DFT results

| Compound | Symmetry | Case | Theory | Result | lab value |
|---|---|---|---|---|---|
| orthorhombic Ba3O | C2221 | - | r2SCAN meta-GGA | theoretical density 4.48 g/cc; energy relative to the most stable decomposition products 161 meV/atom; E_coh 3.47 eV per atom; total density of states (TDOS) at EF 0.47 per eV per atom | - |
| cubic Ti27CuC26 | Fm-3m | spin polarization neglected | r2SCAN meta-GGA | theoretical density 4.97 g/cc; E_coh 6.99 eV per atom; total density of states (TDOS) at EF 0.191 per eV per atom | - |
| cubic FeBe2 | Fd-3m | - | r2SCAN meta-GGA | theoretical density 4.72 g/cc; energy relative to the most stable decomposition products 6 meV/atom; E_coh 4.32 eV per atom; total density of states (TDOS) at EF 0.32 per eV per atom | FeBe2 (P63/mmc): density = 4.632 g/cm³ (X-ray density) |
| orthorhombic Y3O4 | Cmcm | - | r2SCAN meta-GGA | theoretical density 5.67 g/cc; energy relative to the most stable decomposition products 133 meV/atom; E_coh 6.94 eV per atom; total density of states (TDOS) at EF 0.22 per eV per atom | - |
| monoclinic Ag2Cd2InV3O12 | C2 | spin polarization neglected | r2SCAN meta-GGA | theoretical density 5.52 g/cc; E_coh 4.83 eV per atom | - |
| trigonal Rh2InBi2 | P-3m1 | - | GGA-PBEsol | theoretical density 11.31 g/cc; energy relative to the most stable decomposition products 105 meV/atom; total density of states (TDOS) at EF 0.51 per eV per atom | - |
| orthorhombic Gd2LuTiO5N | Cmc21 | - | r2SCAN meta-GGA | theoretical density 7.67 g/cc; E_coh 6.95 eV per atom | - |
| cubic ZrOSe | P213 | - | r2SCAN+rVV10 | theoretical density 6.25 g/cc; energy relative to the most stable decomposition products 15 meV/atom; E_coh 6.51 eV per atom | - |
| CuTi40C10N25 | C2/m | no spin | r2SCAN meta-GGA | theoretical density 5.22 g/cc; E_coh 6.67 eV per atom; total density of states (TDOS) at EF 0.405 per eV per atom | - |
| rhombohedral Sc6WO12 | R-3 | - | r2SCAN meta-GGA | theoretical density 4.98 g/cc; energy relative to the most stable decomposition products -10 meV/atom; E_coh 7.03 eV per atom | - |
| tetragonal YMg5Ge | I4/mmm | - | r2SCAN meta-GGA | theoretical density 3.01 g/cc; energy relative to the most stable decomposition products 50 meV/atom; E_coh 2.64 eV per atom; total density of states (TDOS) at EF 0.51 per eV per atom | - |
| orthorhombic K4TiSiAs4 | I222 | - | r2SCAN+rVV10 | theoretical density 3.02 g/cc; energy relative to the most stable decomposition products -11 meV/atom; E_coh 3.27 eV per atom | - |
| monoclinic KNa3Ga4Te8 | P2 | - | r2SCAN+rVV10 | theoretical density 4.52 g/cc; E_coh 2.99 eV per atom | - |
| monoclinic InTe | C2/m | - | r2SCAN meta-GGA | theoretical density 5.36 g/cc; energy relative to the most stable decomposition products 7 meV/atom; E_coh 2.80 eV per atom | InTe (I4/mcm): density = 6.29 g/cm³ (298 K) |
| trigonal Ti6NbV7S26 | P-3 | - | r2SCAN meta-GGA | theoretical density 3.41 g/cc; E_coh 4.88 eV per atom; total density of states (TDOS) at EF 0.359 per eV per atom | - |
| monoclinic Ti5SbSe3 | Cm | - | r2SCAN+D3 | theoretical density 5.90 g/cc; energy relative to the most stable decomposition products 62 meV/atom; total density of states (TDOS) at EF 0.64 per eV per atom | - |
| trigonal Ba2Zr6N9 | P-31m | - | r2SCAN meta-GGA | theoretical density 6.14 g/cc; energy relative to the most stable decomposition products 3 meV/atom; E_coh 6.48 eV per atom; total density of states (TDOS) at EF 0.12 per eV per atom | - |
| CuMg4O5 | C2/m | - | r2SCAN+U | theoretical density 4.28 g/cc; energy relative to the most stable decomposition products 33 meV/atom | - |
| Y10Pt5Sn | P4/nbm | - | r2SCAN meta-GGA | theoretical density 8.23 g/cc; energy relative to the most stable decomposition products 29 meV/atom; E_coh 5.58 eV per atom; total density of states (TDOS) at EF 0.74 per eV per atom | - |
| orthorhombic Ba2Ca2LaFe5O13 | Ima2 | - | r2SCAN+U | theoretical density 5.37 g/cc; energy relative to the most stable decomposition products 9 meV/atom | - |
| Sm2Zr2O7 | Fd-3m | - | r2SCAN meta-GGA | theoretical density 6.59 g/cc; energy relative to the most stable decomposition products -2 meV/atom | density = 6490 kg/m³ |
| trigonal Ti3WAl2 | P-3m1 | - | r2SCAN meta-GGA | theoretical density 6.62 g/cc; energy relative to the most stable decomposition products -31 meV/atom; E_coh 5.24 eV per atom; total density of states (TDOS) at EF 0.33 per eV per atom | - |
| cubic PdAl2 | Im-3m | - | r2SCAN meta-GGA | theoretical density 5.46 g/cc; energy relative to the most stable decomposition products 139 meV/atom; E_coh 4.29 eV per atom; total density of states (TDOS) at EF 0.25 per eV per atom | - |
| 3R-MoTe2 | - | - | r2SCAN+rVV10 | theoretical density 7.53 g/cc; energy relative to the most stable decomposition products -75 meV/atom; E_coh 3.97 eV per atom | MoTe2 (P63/mmc): cohesive energy = 4.05 eV per atom (heats of formation); MoTe2 (hexagonal, P63/mmc): density = 7.7 g/cm³ (298 K) |
| LiRhAl2 | Cmme | - | r2SCAN meta-GGA | theoretical density 5.00 g/cc; energy relative to the most stable decomposition products 61 meV/atom; E_coh 4.23 eV per atom; total density of states (TDOS) at EF 0.09 per eV per atom | - |
| monoclinic Gd2IrTe | P21/m | - | r2SCAN+rVV10 | theoretical density 10.02 g/cc; E_coh 5.82 eV per atom; total density of states (TDOS) at EF 0.435 per eV per atom | - |
| Ba2CaCu2Si2 | R-3m | - | r2SCAN+rVV10 | theoretical density 4.24 g/cc; energy relative to the most stable decomposition products 45 meV/atom; E_coh 3.87 eV per atom; total density of states (TDOS) at EF 0.32 per eV per atom | - |
| AlGe2Se6 | C222 | - | r2SCAN+rVV10 | theoretical density 4.55 g/cc; energy relative to the most stable decomposition products 68 meV/atom; E_coh 3.53 eV per atom; total density of states (TDOS) at EF 0.45 per eV per atom | - |
| tetragonal ZrCo2Si2 | I4/mmm | - | r2SCAN meta-GGA | theoretical density 6.63 g/cc; energy relative to the most stable decomposition products -51 meV/atom; E_coh 5.64 eV per atom; total density of states (TDOS) at EF 0.41 per eV per atom | - |
| orthorhombic YSnS2I | Pnma | - | r2SCAN+rVV10 | theoretical density 4.49 g/cc; energy relative to the most stable decomposition products 77 meV/atom; E_coh 4.49 eV per atom | - |
| orthorhombic Y2SiO4S | Pbcm | - | r2SCAN meta-GGA | theoretical density 4.48 g/cc; energy relative to the most stable decomposition products -8 meV/atom; E_coh 6.75 eV per atom | Y2SiO4S (phase not stated): density = 4.513 g/cm³ (X-ray density) |
| tetragonal NaGaSi2O6 | I41/a | - | r2SCAN meta-GGA | theoretical density 2.97 g/cc; energy relative to the most stable decomposition products 42 meV/atom; E_coh 5.68 eV per atom | - |